First-principles data

Sr7NiTi6Ir2O24 in #1 was studied in DFT-HSE06, where its theoretical density equals 6.04 g/cc and its formation energy with respect to competing phases equals 48 meV atom⁻¹. Within derived from HSE06, and from the study of doping limits (r²SCAN+rVV10, against HSE06's band edges), Cd2Ge2SbAs3 in C2 is found to have a Fermi energy range ΔE_F between the two doping limits of 1.10 eV. barium strontium oxide (Ba3Sr4O7) in #71 was studied in QSGW with the vertex, where its vertex-corrected QSGW band gap equals 5.85 eV and its smallest direct gap in vertex-corrected quasiparticle self-consistent GW equals 5.90 eV. Within derived from HSE06, and from the study of doping limits (r²SCAN+rVV10, against HSE06's band edges), cadmium zinc tin arsenide (CdZnSn2As4) in #82 is found to have a Fermi energy range ΔE_F between the two doping limits of 1.09 eV.